Relaxed structures from a DFT study of these cases:
- an O vacancy with added Se near the interface of amorphous Al2O3 on amorphous InGaZnO4
- an O vacancy near the interface of amorphous Al2O3 on amorphous InGaZnO4

They can include metastable forms and reference structures, such as a clean host or a free molecule. Learned potentials proposed many of the starting structures, and made any amorphous part.

A periodic cell (Al52Ga20In20O157SeZn20, charge +4), relaxed in r2SCAN:
270
Lattice="11 0 0 0 11 0 0 0 25.6374" pbc="T T T"
O 7.541 9.504 0.225
Ga 8.336 3.744 0.272
O 0.29 9.937 0.26
In 2.619 3.943 0.538
O 5.664 7.206 0.632
Zn 3.595 0.466 0.714
Zn 6.988 0.29 0.763
Ga 5.732 5.32 1.019
In 9.396 9.13 0.972
O 9.041 5.281 1.122
In 3.596 7.529 1.125
O 5.843 3.265 1.159
In 10.979 6.16 1.184
O 1.42 7.727 1.188
O 3.887 5.35 1.5
O 9.123 2.637 1.567
Zn 10.996 2.945 1.647
O 0.471 1.01 1.779
O 3.235 2.158 1.776
O 3.253 9.877 1.788
Zn 1.388 9.64 1.883
O 0.997 4.471 2.24
O 8.679 10.704 2.349
O 5.675 0.301 2.391
Ga 5.437 2.141 2.489
O 9.57 7.59 2.457
O 6.407 5.684 2.794
Zn 8.389 5.924 2.854
Ga 10.255 0.395 2.982
O 4.275 7.774 3.145
Zn 8.609 3 3.348
Ga 2.724 2.051 3.536
O 0.216 9.759 3.471
In 4.199 9.952 3.647
O 6.948 2.192 3.668
Zn 4.803 4.855 3.693
O 0.891 6.766 3.753
In 7.288 0.047 4.039
O 4.456 2.814 3.966
Ga 1.324 4.944 4.015
Ga 10.509 8.007 3.977
Zn 2.717 7.258 4.135
O 9.373 4.484 4.304
In 6.067 7.44 4.26
O 9.92 1.551 4.372
O 2.792 0.458 4.499
O 1.574 3.051 4.532
O 3.134 5.348 4.614
O 5.973 9.526 4.592
O 8.052 7.05 4.826
Zn 1.399 9.952 4.992
O 6.289 4.469 5.223
Ga 5.851 2.665 5.327
Zn 10.697 3.262 5.327
O 2.92 8.825 5.284
O 8.638 10.107 5.401
O 10.601 8.234 5.789
O 6.753 1.186 5.923
In 8.212 5.181 5.885
O 0.748 4.935 5.963
O 5.342 6.964 6.151
In 9.712 0.607 6.296
In 2.695 4.149 6.421
Zn 2.501 0.895 6.49
In 8.585 8.332 6.57
O 0.71 10.791 6.632
O 4.538 3.08 6.708
Zn 0.142 6.56 6.764
O 9.929 2.616 7.023
Zn 5.545 5.167 6.969
In 3.551 7.623 6.954
O 4.17 0.199 7.348
O 9.237 6.379 7.36
O 2.006 2.485 7.523
In 6.386 10.9 7.457
O 1.523 7.639 7.642
O 7.309 4.425 7.708
O 3.649 5.579 7.733
Ga 0.705 9.28 7.763
O 7.057 8.981 7.86
O 8.496 0.489 8.029
Ga 4.299 2.206 8.346
In 8.03 2.559 8.422
O 10.06 9.043 8.627
O 6.094 1.726 8.701
In 0.268 2.913 8.686
O 4.007 8.486 8.802
Zn 8.381 5.499 9.002
Ga 3.745 10.385 8.972
O 1.841 9.947 9.112
Ga 4.277 5.413 9.503
In 6.042 8.226 9.509
O 4.095 3.603 9.619
O 9.393 3.732 9.57
O 5.931 6.199 9.581
O 3.388 1.177 9.679
In 9.355 10.815 9.822
O 5.482 10.27 9.916
O 10.889 1.24 9.98
Zn 2.275 8.127 10.029
Ga 10.062 7.877 10.162
O 1.307 3.801 10.277
O 8.497 6.927 10.292
Zn 1.579 0.268 10.483
Zn 6.203 1.084 10.539
O 0.652 7.067 10.481
O 8.107 1.333 10.62
O 3.307 6.456 10.749
Ga 2.858 2.805 10.82
O 9.848 9.389 11.281
In 9.577 2.582 11.434
In 1.473 5.459 11.562
O 2.775 9.517 11.592
Zn 4.556 10.26 11.813
O 2.122 1.452 11.883
Zn 7.707 6.388 11.997
O 5.533 8.513 12.141
O 5.214 1.059 12.183
O 3.196 4.092 12.195
O 7.523 4.382 12.224
Ga 4.327 7.067 12.203
Se 5.71 4.166 12.261
O 5.678 5.915 12.677
O 9.893 4.059 12.822
O 10.155 1.127 12.925
O 8.194 7.912 13.127
Ga 9.787 8.963 13.078
Ga 0.951 1.13 13.209
Ga 2.214 9.079 13.323
O 0.496 8.183 13.368
O 3.106 7.356 13.467
O 0.935 5.417 13.587
Ga 6.196 1.274 13.674
Ga 6.59 8.612 13.749
O 7.735 2.224 13.874
Zn 3.012 3.43 13.873
Al 8.298 3.979 13.862
O 1.479 10.657 14.061
O 6.516 10.414 14.209
O 1.161 2.622 14.264
Al 0.036 4.037 14.28
Al 0.729 6.88 14.558
O 9.545 9.921 14.606
O 7.585 5.437 14.843
In 9.305 1.038 14.908
O 9.511 3.638 15.133
O 3.206 9.225 15.054
O 5.82 7.637 15.181
O 5.397 1.418 15.393
O 4.152 5.738 15.389
O 10.211 7.083 15.436
Al 3.648 7.501 15.361
Al 5.896 5.709 15.633
O 3.205 3.387 15.744
O 1.974 6.804 15.761
Al 2.049 10.366 15.777
Al 6.283 10.948 15.918
O 0.838 4.291 16.027
Al 8.654 6.396 16.024
Al 9.924 8.856 15.985
Al 2.551 5.117 16.136
Al 1.37 2.506 16.189
O 2.283 1.017 16.303
O 7.936 0.321 16.382
Al 4.726 2.72 16.425
O 8.294 8.173 16.379
O 0.52 9.561 16.421
O 10.611 1.851 16.536
O 5.869 4.064 16.528
O 5.58 9.676 16.833
Al 9.703 3.443 16.89
Al 6.601 8.162 16.94
O 8.954 5.103 17.229
O 6.733 6.319 17.239
O 3.979 7.644 17.316
O 8.05 2.789 17.438
Al 7.258 4.374 17.608
O 2.78 10.146 17.645
O 4.357 1.966 17.942
O 2.594 5.19 17.896
Al 4.234 9.267 17.899
Al 7.95 1.133 17.956
O 1.604 2.601 18.084
Al 2.686 1.045 18.173
Al 1.005 9.553 18.151
Al 2.793 6.861 18.403
O 10.371 3.482 18.583
O 1.442 7.933 18.636
O 6.479 0.47 18.656
Al 1.219 4.318 18.71
O 6.779 8.432 18.723
O 10.264 9.082 18.677
Al 10.966 1.768 18.764
O 0.963 0.207 18.861
O 9.4 0.811 18.873
O 0.156 5.737 18.898
Al 7.256 6.755 19.214
O 7.451 4.776 19.329
Al 9.496 5.049 19.265
Al 10.747 7.424 19.34
O 8.989 6.819 19.383
Al 5.154 1.494 19.513
O 4.587 9.32 19.668
Al 9.528 10.272 19.74
Al 6.411 9.909 19.842
O 3.412 0.861 19.882
O 3.506 6.725 20.007
O 1.923 4.252 20.397
O 5.981 6.385 20.397
O 0.536 1.908 20.508
O 6.035 2.788 20.472
O 8.022 10.15 20.542
Al 1.024 0.188 20.793
Al 6.175 4.614 20.817
Al 4.878 7.746 20.804
O 5.618 0.337 20.918
O 2.108 9.76 20.886
O 9.816 4.696 20.984
Al 3.806 10.457 20.995
Al 2.995 5.477 21.13
O 0.15 7.452 21.064
O 10.486 10.385 21.159
Al 1.359 3.007 21.54
O 6.242 8.771 21.491
O 4.424 4.561 21.672
Al 6.633 1.655 21.849
Al 1.703 8.171 21.818
Al 0.108 5.769 21.879
O 3.645 8.265 22.047
O 1.88 6.285 22.229
Al 7.63 9.615 22.184
O 8.297 2.338 22.274
O 7.227 4.849 22.315
Al 8.903 4.176 22.418
O 2.742 2.451 22.545
O 1.045 0.47 22.605
O 0.504 3.996 22.684
O 3.913 10.943 22.795
Al 10.65 10.246 22.937
Al 4.179 3.374 22.956
O 9.101 9.084 23.043
O 7.045 0.115 23.055
O 9.825 5.918 23.147
O 5.636 2.388 23.163
O 0.813 8.863 23.317
Al 2.523 0.855 23.36
O 5.059 6.451 23.615
Al 6.62 5.779 23.699
Al 4.168 7.918 23.672
Al 9.318 7.455 23.783
Al 5.395 10.849 23.779
Al 8.716 1.694 23.888
O 10.037 0.546 24.245
O 9.368 3.522 24.227
O 7.613 7.179 24.218
O 5.374 9.141 24.259
Al 0.146 3.965 24.37
O 4.092 3.506 24.727
O 2.869 8.07 24.833
O 2.2 0.547 25.027
Al 5.741 2.639 25.036
Al 1.08 8.403 25.042
O 6.751 4.643 25.101
O 7.52 1.971 25.2
Al 6.561 8.233 25.194
O 5.226 0.815 25.282
O 1.052 5.171 25.272
O 10.311 7.667 25.251
O 0.675 2.616 25.394
Al 0.489 0.776 25.525

A periodic cell (Al52Ga20In20O157SeZn20, charge +3, net moment 1 μB), relaxed in r2SCAN:
270
Lattice="11 0 0 0 11 0 0 0 25.6374" pbc="T T T"
O 7.574 9.486 0.228
Ga 8.317 3.743 0.311
O 0.277 9.917 0.26
In 2.596 3.943 0.52
Zn 6.997 0.264 0.736
Zn 3.583 0.513 0.703
O 5.695 7.191 0.662
In 9.405 9.085 1.041
Ga 5.712 5.306 1.065
O 8.988 5.317 1.092
In 3.586 7.504 1.115
O 5.871 3.245 1.178
In 10.954 6.146 1.168
O 1.402 7.718 1.17
O 3.86 5.368 1.389
O 9.105 2.65 1.613
Zn 0 2.907 1.645
O 3.132 2.175 1.689
O 3.291 9.871 1.728
O 0.434 0.98 1.763
Zn 1.422 9.63 1.868
O 0.936 4.487 2.185
O 5.784 0.286 2.397
O 8.719 10.649 2.412
Ga 5.7 2.126 2.549
O 9.579 7.558 2.543
O 6.394 5.597 2.863
Zn 8.425 5.822 2.917
Ga 10.296 0.345 3.03
O 4.281 7.721 3.125
Ga 2.814 2.026 3.468
Zn 8.788 2.923 3.476
O 0.288 9.741 3.485
In 4.203 9.905 3.599
O 0.96 6.73 3.74
O 7.09 2.148 3.798
O 4.553 2.735 3.899
Zn 4.915 4.753 3.889
Ga 1.266 4.895 3.978
Ga 10.633 7.99 3.999
In 7.314 10.938 4.088
O 9.354 4.571 4.244
Zn 2.796 7.137 4.207
O 1.593 3.031 4.344
In 6.028 7.357 4.294
O 2.883 0.461 4.455
O 10.03 1.479 4.458
O 3.15 5.223 4.575
O 5.957 9.43 4.568
O 7.913 6.933 5.03
Zn 1.442 10.159 5.009
O 2.838 8.844 5.108
Ga 5.794 2.506 5.413
O 6.169 4.326 5.474
O 8.66 10.03 5.459
Zn 0.075 2.921 5.588
O 10.623 8.149 5.816
O 6.664 0.991 5.938
O 0.786 4.888 5.923
In 8.287 5.019 5.943
O 5.046 6.871 6.13
In 2.736 4.047 6.332
In 9.675 0.538 6.402
Zn 2.826 0.926 6.643
O 4.205 2.417 6.55
In 8.621 8.236 6.615
O 0.678 10.738 6.692
Zn 0.257 6.523 6.759
In 3.738 8.242 6.894
O 9.702 2.627 7.005
O 1.518 2.444 7.071
Zn 5.675 5.393 7.237
O 4.162 10.413 7.171
O 9.362 6.304 7.41
In 6.346 10.788 7.546
O 1.682 7.655 7.642
O 7.379 4.426 7.77
Ga 0.716 9.247 7.792
O 7.028 8.833 7.873
O 3.973 4.565 7.989
O 8.403 0.424 8.111
In 8.031 2.545 8.469
Ga 4.384 2.603 8.457
O 6.047 1.784 8.628
In 0.183 3.019 8.63
O 10.054 9.059 8.639
Zn 8.473 5.512 9.022
O 4.096 8.357 8.968
Ga 3.778 10.287 9.017
O 3.262 1.168 9.064
O 1.873 9.821 9.22
O 5.867 6.079 9.321
O 9.392 3.804 9.596
In 6.163 8.106 9.626
O 10.821 1.267 9.749
O 1.587 3.959 9.827
Ga 4.317 5.217 9.757
Zn 2.237 7.845 9.784
O 5.526 10.328 9.882
In 9.311 10.885 9.918
Zn 1.545 0.531 10.01
Ga 9.956 7.928 10.15
O 4.434 3.391 10.236
O 8.312 7.046 10.258
O 0.49 7.006 10.431
Zn 6.087 1.239 10.515
O 8.022 1.461 10.614
O 3.236 6.364 10.716
Ga 2.738 2.968 10.935
O 9.741 9.401 11.32
In 1.072 5.323 11.518
O 2.144 1.377 11.636
In 9.301 2.8 11.566
O 3.117 9.094 11.685
Zn 4.696 10.158 11.795
Zn 7.841 6.317 12.058
Ga 4.152 7.226 12.103
O 5.707 8.368 12.061
O 5.2 0.969 12.195
O 10.985 3.646 12.266
O 2.735 4.239 12.258
O 8.254 4.498 12.401
O 5.604 5.783 12.375
O 10.105 1.139 12.882
Ga 0.939 1.218 13.018
Ga 9.799 8.992 13.13
Se 5.5 4.237 13.196
O 8.257 7.855 13.221
Ga 2.255 9.063 13.334
O 0.512 8.27 13.437
O 0.618 5.597 13.635
O 3.169 7.288 13.587
Ga 6.182 1.151 13.676
Ga 6.62 8.522 13.775
O 7.656 2.206 13.899
Zn 3.066 3.519 13.893
O 1.571 10.751 13.914
Al 0.117 3.982 14.056
Al 7.948 4.029 14.07
O 6.47 10.337 14.244
O 1.26 2.571 14.266
O 9.518 9.951 14.644
Al 0.66 6.971 14.659
O 9.533 3.718 14.85
In 9.322 1.054 14.865
O 7.527 5.54 15.008
O 3.154 9.229 15.089
O 5.774 7.635 15.229
O 5.393 1.418 15.405
Al 3.626 7.5 15.387
O 4.133 5.732 15.511
O 10.214 7.24 15.61
Al 2.01 10.436 15.676
O 3.188 3.41 15.789
Al 5.855 5.746 15.805
O 1.947 6.794 15.814
O 0.767 4.244 16.047
Al 6.278 10.945 15.953
Al 1.388 2.483 16.146
Al 8.662 6.507 16.077
Al 9.868 8.98 16.113
Al 2.493 5.112 16.178
O 2.324 1.021 16.306
O 7.944 0.312 16.362
O 10.611 1.883 16.408
O 8.212 8.255 16.395
O 0.515 9.681 16.391
Al 4.71 2.721 16.453
O 5.873 4.058 16.606
Al 9.864 3.558 16.712
O 5.541 9.702 16.874
Al 6.549 8.197 16.986
O 8.992 5.135 17.171
O 8.151 2.813 17.271
O 6.705 6.357 17.349
O 3.964 7.658 17.346
Al 7.337 4.344 17.597
O 2.767 10.174 17.693
Al 7.977 1.19 17.896
O 2.571 5.189 17.927
Al 4.196 9.283 17.927
O 4.341 1.97 17.963
O 1.588 2.584 18.077
Al 1.019 9.592 18.11
Al 2.681 1.044 18.183
Al 2.76 6.87 18.412
O 10.379 3.503 18.519
O 6.506 0.536 18.63
O 1.411 7.961 18.604
O 10.218 9.105 18.565
Al 1.204 4.304 18.724
O 9.399 0.843 18.844
Al 10.956 1.8 18.775
O 6.776 8.462 18.754
O 0.931 0.219 18.867
O 0.163 5.745 18.905
Al 9.501 5.046 19.249
Al 7.246 6.76 19.195
O 7.503 4.743 19.316
O 8.986 6.826 19.335
Al 10.735 7.439 19.303
Al 5.157 1.508 19.516
O 4.584 9.329 19.682
Al 9.521 10.29 19.699
Al 6.411 9.931 19.842
O 3.399 0.874 19.902
O 3.491 6.733 20.009
O 1.918 4.24 20.404
O 5.98 6.368 20.376
O 0.512 1.919 20.511
O 6.039 2.794 20.474
O 8.026 10.173 20.532
Al 1.019 0.188 20.777
Al 6.178 4.608 20.823
Al 4.883 7.744 20.806
O 5.622 0.341 20.896
O 2.106 9.758 20.877
O 9.812 4.699 20.966
O 0.143 7.471 21.03
Al 3.798 10.459 20.996
Al 2.988 5.474 21.129
O 10.486 10.363 21.12
O 6.25 8.766 21.483
Al 1.346 3.005 21.55
O 4.416 4.556 21.669
Al 1.696 8.174 21.81
Al 6.641 1.651 21.854
Al 0.091 5.785 21.858
O 3.646 8.264 22.047
O 1.859 6.288 22.21
Al 7.63 9.617 22.174
O 8.303 2.339 22.273
O 7.223 4.851 22.317
Al 8.907 4.193 22.42
O 2.73 2.449 22.549
O 1.038 0.465 22.58
O 0.47 3.993 22.677
O 3.913 10.944 22.79
Al 10.639 10.239 22.915
O 7.025 0.104 23.038
Al 4.178 3.363 22.957
O 9.097 9.078 23.023
O 9.802 5.934 23.113
O 5.642 2.388 23.156
O 0.801 8.857 23.306
Al 2.51 0.845 23.353
O 5.049 6.446 23.601
Al 6.605 5.764 23.716
Al 4.166 7.915 23.675
Al 9.299 7.457 23.787
Al 5.39 10.838 23.785
Al 8.735 1.719 23.896
O 10.032 0.537 24.218
O 9.349 3.536 24.231
O 7.599 7.169 24.215
O 5.379 9.13 24.272
Al 0.131 3.945 24.368
O 4.089 3.48 24.721
O 2.858 8.064 24.819
O 2.178 0.514 25.009
Al 5.744 2.644 25.042
Al 1.067 8.396 25.04
O 6.717 4.614 25.103
O 7.53 1.958 25.203
O 1.03 5.164 25.238
Al 6.569 8.222 25.216
O 5.232 0.812 25.277
O 10.291 7.659 25.251
O 0.641 2.586 25.371
Al 0.471 0.75 25.523

A periodic cell (Al52Ga20In20O157SeZn20, charge +3, net moment 1 μB), relaxed in r2SCAN:
270
Lattice="11 0 0 0 11 0 0 0 25.6374" pbc="T T T"
O 7.578 9.5 0.225
Ga 8.308 3.756 0.31
O 0.282 9.932 0.25
In 2.594 3.949 0.517
O 5.689 7.19 0.627
Zn 3.587 0.53 0.71
Zn 7.013 0.281 0.752
In 9.412 9.109 1.032
Ga 5.707 5.312 1.057
O 8.99 5.325 1.09
In 3.587 7.52 1.106
O 5.872 3.26 1.169
In 10.958 6.163 1.178
O 1.407 7.737 1.161
O 3.856 5.383 1.371
O 9.092 2.659 1.608
Zn 10.984 2.915 1.642
O 3.13 2.19 1.698
O 3.293 9.886 1.722
O 0.432 0.992 1.762
Zn 1.425 9.652 1.863
O 0.935 4.479 2.183
O 5.779 0.308 2.393
O 8.716 10.681 2.395
Ga 5.685 2.146 2.544
O 9.575 7.577 2.524
O 6.394 5.607 2.851
Zn 8.426 5.839 2.915
Ga 10.291 0.368 3.036
O 4.289 7.744 3.106
Ga 2.802 2.038 3.478
Zn 8.783 2.939 3.474
O 0.282 9.761 3.47
In 4.202 9.926 3.598
O 0.952 6.748 3.695
O 7.078 2.178 3.79
O 4.544 2.757 3.899
Zn 4.921 4.775 3.886
Ga 1.256 4.915 3.962
Ga 10.63 8.008 3.977
In 7.314 10.965 4.078
O 9.361 4.579 4.248
Zn 2.791 7.157 4.175
In 6.034 7.381 4.275
O 1.605 3.047 4.396
O 2.871 0.469 4.456
O 10.037 1.517 4.457
O 3.146 5.25 4.53
O 5.965 9.45 4.557
O 7.932 6.951 4.986
Zn 1.435 10.146 5.002
O 2.841 8.847 5.096
Ga 5.788 2.519 5.404
O 8.69 10.072 5.429
O 6.16 4.339 5.489
Zn 0.037 3.006 5.616
O 10.643 8.189 5.792
O 6.657 1.004 5.921
O 0.777 4.935 5.892
In 8.276 5.049 5.936
O 5.067 6.891 6.111
In 2.729 4.065 6.272
In 9.696 0.57 6.401
O 4.176 2.41 6.531
In 8.626 8.274 6.567
Zn 2.769 0.916 6.657
Zn 0.259 6.565 6.74
O 0.74 10.789 6.706
In 3.75 8.243 6.883
O 9.733 2.639 7.053
O 1.532 2.531 7.164
Zn 5.666 5.408 7.235
O 4.155 10.392 7.181
O 9.368 6.351 7.394
In 6.342 10.813 7.532
O 1.684 7.689 7.644
O 7.399 4.453 7.786
O 7.02 8.851 7.817
Ga 0.735 9.295 7.813
O 3.898 4.647 7.914
O 8.41 0.451 8.107
Ga 4.343 2.562 8.409
In 8.044 2.572 8.473
O 6.038 1.792 8.61
O 10.044 9.115 8.608
In 0.245 3.041 8.719
Zn 8.527 5.527 8.996
O 4.068 8.328 9.004
Ga 3.769 10.273 9.024
O 3.244 1.133 9.055
O 5.788 6.09 9.29
O 1.857 9.828 9.285
O 9.467 3.856 9.633
In 6.194 8.109 9.568
Ga 4.218 5.245 9.668
Zn 2.224 7.823 9.736
O 10.832 1.324 9.873
O 5.506 10.334 9.89
In 9.318 10.916 9.918
Zn 1.568 0.577 10.05
O 4.366 3.405 10.089
Ga 9.896 7.966 10.086
O 1.642 3.873 10.187
O 8.28 7.045 10.245
O 0.45 7.051 10.339
Zn 6.114 1.24 10.493
O 8.037 1.514 10.595
O 3.155 6.277 10.829
Ga 2.951 2.921 11.17
O 9.747 9.393 11.315
In 0.949 5.405 11.426
In 9.328 2.81 11.578
O 2.2 1.358 11.715
O 3.176 9.067 11.747
Zn 4.751 10.204 11.808
Zn 7.703 6.34 12.027
Ga 4.236 7.33 12.015
O 5.761 8.457 12.101
O 5.244 1.025 12.202
O 5.669 5.885 12.333
O 10.727 4.044 12.386
O 7.966 4.423 12.41
Se 5.688 4.08 12.476
O 3.775 3.866 12.608
O 10.146 1.224 12.88
Ga 0.994 1.197 13.097
Ga 9.809 8.9 13.09
O 8.257 7.8 13.252
Ga 2.243 9.058 13.336
O 0.558 8.124 13.37
O 3.33 7.191 13.59
Ga 6.148 1.192 13.742
O 1.204 5.465 13.682
Zn 3.227 5.215 13.772
Ga 6.635 8.541 13.812
O 7.677 2.19 13.984
O 1.499 10.673 13.957
Al 0.195 4.009 14.133
Al 7.967 3.975 14.124
O 1.202 2.58 14.25
O 6.474 10.349 14.281
O 9.568 9.9 14.586
Al 0.753 6.9 14.658
In 9.359 1.011 14.87
O 9.562 3.846 14.86
O 7.449 5.471 14.988
O 3.137 9.18 15.052
O 5.766 7.617 15.263
O 5.39 1.401 15.459
O 4.127 5.691 15.489
O 10.223 7.125 15.471
Al 3.694 7.516 15.46
Al 2.01 10.383 15.726
Al 5.851 5.706 15.838
O 2 6.775 15.849
O 3.111 3.43 15.877
Al 8.665 6.424 16.007
Al 9.887 8.899 16.027
Al 6.291 10.949 16.003
Al 1.462 2.505 16.079
O 0.719 4.276 16.072
O 2.299 0.987 16.305
Al 2.456 5.045 16.286
O 7.986 0.252 16.37
O 10.617 1.892 16.386
Al 4.627 2.725 16.433
O 8.255 8.173 16.36
O 0.506 9.583 16.4
O 5.842 4.039 16.633
Al 9.886 3.561 16.718
O 5.548 9.666 16.873
Al 6.589 8.176 16.991
O 8.154 2.787 17.245
O 8.965 5.12 17.168
O 6.684 6.342 17.36
O 3.973 7.632 17.367
Al 7.326 4.297 17.609
O 2.756 10.12 17.65
Al 7.997 1.168 17.887
Al 4.208 9.269 17.94
O 4.323 1.937 17.958
O 2.562 5.191 18.008
O 1.574 2.581 18.082
Al 0.999 9.555 18.136
Al 2.666 1.037 18.178
O 10.36 3.489 18.532
Al 2.77 6.866 18.465
O 6.509 0.517 18.599
O 1.412 7.932 18.632
O 10.232 9.08 18.629
O 6.819 8.458 18.748
O 9.412 0.829 18.844
Al 10.964 1.789 18.76
Al 1.186 4.282 18.772
O 0.942 0.204 18.85
O 0.142 5.726 18.912
Al 7.249 6.743 19.196
O 7.506 4.712 19.322
Al 9.488 5.024 19.276
Al 10.725 7.416 19.338
O 8.98 6.801 19.371
Al 5.149 1.481 19.503
O 4.597 9.301 19.681
Al 9.523 10.287 19.717
Al 6.422 9.914 19.845
O 3.393 0.828 19.896
O 3.499 6.731 20.055
O 1.901 4.243 20.442
O 5.981 6.35 20.366
O 0.522 1.912 20.501
O 6.033 2.773 20.463
O 8.027 10.186 20.543
Al 1.029 0.185 20.772
Al 6.176 4.588 20.821
Al 4.901 7.724 20.838
O 5.628 0.321 20.882
O 2.09 9.738 20.862
O 9.821 4.678 20.987
Al 3.793 10.415 21.009
O 0.146 7.444 21.056
O 10.49 10.376 21.132
Al 2.99 5.462 21.162
O 6.273 8.748 21.478
Al 1.337 2.985 21.571
O 4.421 4.536 21.666
Al 6.642 1.637 21.845
Al 1.694 8.171 21.821
Al 0.105 5.764 21.887
O 3.659 8.32 22.044
O 1.878 6.296 22.242
Al 7.637 9.616 22.181
O 8.299 2.336 22.271
O 7.219 4.848 22.311
Al 8.896 4.186 22.429
O 2.736 2.442 22.548
O 1.052 0.47 22.575
O 0.487 3.993 22.697
O 3.921 10.947 22.791
Al 10.646 10.249 22.922
O 7.027 0.103 23.036
Al 4.184 3.349 22.956
O 9.106 9.081 23.026
O 9.806 5.926 23.13
O 5.643 2.373 23.151
O 0.807 8.868 23.307
Al 2.519 0.845 23.357
O 5.054 6.471 23.524
Al 6.601 5.777 23.701
Al 4.173 7.939 23.671
Al 9.304 7.457 23.788
Al 5.395 10.852 23.792
Al 8.732 1.721 23.896
O 10.037 0.547 24.214
O 9.344 3.536 24.229
O 7.599 7.178 24.204
O 5.388 9.143 24.27
Al 0.12 3.96 24.381
O 4.092 3.485 24.716
O 2.864 8.075 24.81
O 2.182 0.531 25.012
Al 5.745 2.647 25.039
Al 1.071 8.405 25.04
O 6.711 4.626 25.088
O 7.528 1.963 25.201
O 1.026 5.178 25.245
O 10.296 7.67 25.249
Al 6.58 8.236 25.212
O 5.231 0.823 25.282
O 0.639 2.599 25.374
Al 0.475 0.764 25.525
